Mo2Cr in I4/mmm, (110) surface, 4.3 Å film by rVV10 (remark: doubtful: it includes the strain energy of another functional's geometry) -> surface energy 2.94 J m-2
HgZnSTe in Pmm2, Zn-site Al, 1 out of 8 by DFT-PBE -> unit-cell parameter a 4.208 Å, length of lattice vector b 4.365 Å, lattice parameter c 6.152 Å, avg. dopant–NN distance (4 neighbors) 2.493 Å, change in cell volume per atom 0.993 %
wurtzite ZnSe in P63mc, (10-10) surface, 10.5 Å film by revPBE+D3(BJ) -> IP 5.60 eV [experimental value: ZnSe (F-43m): ionisation energy 6.7 eV (sum of band gap and electron affinity)]
YAlScGaN4 in Cm by DFT-PBE -> formation enthalpy -1.07 eV per atom